DFT results

a 6-atom Pd cluster on α-cristobalite SiO2(101) with 2.4 OSiMe3 and 2.4 OH per nm², lowest flat-lying form / r2SCAN+rVV10 (remark: may include a change of the surface itself; an atom lies within the surface; the flat form may be barely stable, or a saddle; the flat form isn't level) / shortest intracluster Pd–Pd distance: 2.58 angstrom / shortest distance to a surface H atom: 1.70 angstrom / total Bader charge of the cluster: 0.01 e / total Hirshfeld spin moment of the cluster: 0.0 μB / E$_{adh}$ (vs. isolated cluster at its as-adsorbed geometry, positive if bound): 5.24 eV